DFT results

We ran r2SCAN+rVV10 on tetragonal CuInSe2(110) with a 2H delafossite AgAlO2(10-10) overlayer and found that its work of separation is 0.671 J m⁻², its shortest interfacial contact distance is 2.01 Å and its interface dipole barrier is -0.286 eV.